Q: What does r2SCAN give for strontium calcium selenide (Sr$_2$CaSe$_3$) (P$\bar{3}$m1)?
A: The elastic Debye temperature is 290.3 K.

Task: estimate the PET-OMat-S (machine-learned potential) result for HgZn3S2Se2 (Pmm2).
Answer: volume 23.5 Å³ per atom

Task: estimate the HSE06 result for MgTiAuCu (F-43m).
Answer: calculated band gap 0.00 eV

Q: What does r2SCAN give for hafnium tungsten platinum sulfide (HfWPtS$_6$) (P3m1) (remark: doubtful: it includes the strain energy of another functional's geometry)?
A: The formation energy is -0.91 eV per atom.

Q: What does r2SCAN give for scandium tantalum oxide (ScTaO$_4$) (I$\bar{4}$m2)?
A: The mean electron effective mass is 0.51 electron masses.

Q: What does HSE06 give for ordered Mg$_{0.4}$Hg$_{0.2}$Zn$_{0.4}$S (R3m) (remark: without LO-TO splitting)?
A: The highest zone-center phonon frequency is 392 cm⁻¹.

Q: What does r2SCAN give for intermetallic La$_3$YCo$_4$ (Imm2)?
A: The formation energy is -0.07 eV per atom.

Q: What does PBEsol give for RbAlSe2 (R-3m)?
A: The hole mass (harmonic mean over directions) is 0.532 m_e, the shear modulus (Hill average) is 26.33 GPa, the Young's modulus (Hill average) is 66.43 GPa, the elastic constant C11 is 82.59 GPa and the elastic constant C12 is 32.73 GPa.

Task: estimate the optB88-vdW result for intermetallic MgRhPdGa (F$\bar{4}$3m).
Answer: formation energy -0.69 eV per atom

Q: What does PBEsol give for intermetallic Mg$_3$La (P6$_3$/mmc)?
A: The resistivity at 300 K is 115.3 μΩ cm.

Q: What does PBEsol give for ordered NbAs$_{0.5}$P$_{0.5}$ (Cm)?
A: The bulk modulus is 189 GPa.

Task: estimate the LDA result for Sc3Au2Cu (P4/mmm).
Answer: volume 17.6 Å³ per atom